Simulation summary

Q: What does r2SCAN+D3(BJ)+SOC give for ScBP2 (Cm)?
A: The calculated E_g is 0.00 eV.

Q: What does PBEsol give for a sheet of NbWTe3S (on the lattice of NbWSe3S)?
A: The calculated E_g is 0.00 eV.